Simulation summary

compound & case & method & remark & binding energy E_b vs. H_i located 7.9 Å into the Si (E_F at mid-gap of Si, positive = bound) [eV] & binding energy with respect to the hydrogen interstitial 7.9 Å deep in the silicon (positive when bound) for a Fermi level at the silicon conduction band edge [eV] \\
\hline
N on Si's site with added H near the interface of HfO2 on Si(001) & 2.1 Å into the Si from interface 1, the upper (001) face of Si against HfO2 & r2SCAN & one site in one model; includes a wider rearrangement of the stack; not checked against measurements & 2.21 & 1.97 \\